Simulation summary

We ran DFT-r2SCAN on an extra Y atom in organosilicate glass (SiCOH) with one methyl group to three Si (charge 0, mean over cells' lowest sites) (remark: this method missed its lab check; the glass is a bond-switching model) and found that its nearest-neighbor distance of Y is 2.07 Å.